Simulation summary

According to DFT-LDA, the (100) surface of beta-Ga2O3 in C2/m (6.0 Å film) (remark: doubtful: it includes the strain energy of another functional's geometry) has an E_surf of 0.77 J m-2. At the GGA-PBEsol level, ScMg3 (1 1 1) in Pm-3m, no. 221 (5.2 Å film) shows an E_surf of 0.92 J m-2. At the r2SCAN meta-GGA level, B1 AgCl (0 0 1) (16.3 Å film) (remark: doubtful: it includes the strain energy of another functional's geometry) shows an E_surf of 0.19 J m-2. According to GGA-PBEsol, MgLa3 (1 1 1) in Pm-3m, no. 221 (14.5 Å film) has an E_surf of 0.85 J m-2. According to GGA-PBE, B2 AlNi (1 1 0) in Pm-3m, no. 221 (12.3 Å film) has an E_surf of 1.57 J m-2. At the GGA-PBEsol level, ordered CoGa0.5Al0.5 (1 1 0) in P4/mmm, no. 123 (4.0 Å film) shows an E_surf of 2.22 J m-2. At the GGA-PBEsol level, ordered Ge0.5Sn0.5O2 (0 1 0) in Cmmm, no. 65 (6.6 Å film) shows an E_surf of 0.95 J m-2. According to GGA-PBEsol, the (11-20) surface of Ag2BrI in R3m (4.5 Å film) has an E_surf of 0.11 J m-2. At the GGA-PBE level, the (010) surface of Mg2ZnO3 in C2/m (9.1 Å film) shows an E_surf of 1.76 J m-2. According to PET-OMat-S (machine-learned potential), MgGeN2 (11-20) in P3m1, no. 156 (4.8 Å film) has an E_surf of 1.24 J m-2. At the GGA-PBEsol level, Ag3Ni (1 1 1) in Pm-3m, no. 221 (4.6 Å film) (remark: doubtful: it includes the strain energy of another functional's geometry) shows an E_surf of 1.19 J m-2. According to PET-OMat-S (machine-learned potential), the (100) surface of PtPdSi2 in Pmn21 (3.6 Å film) has an E_surf of 1.09 J m-2. At the GGA-PBE level, Ge2SiN4 (0 1 0) in P21/m, no. 11 (6.1 Å film) shows an E_surf of 2.06 J m-2. At the GGA-PBEsol level, GaAl2P2As (11-20) in P3m1, no. 156 (5.9 Å film) shows an E_surf of 0.93 J m-2. At the GGA-PBEsol level, ordered In0.5Al0.5N (11-20) in P3m1, no. 156 (8.3 Å film) shows an E_surf of 1.49 J m-2. At the r2SCAN meta-GGA level, Co2Fe (11-20) in P-6m2, no. 187 (3.7 Å film) (remark: doubtful: it includes the strain energy of another functional's geometry) shows an E_surf of 2.17 J m-2.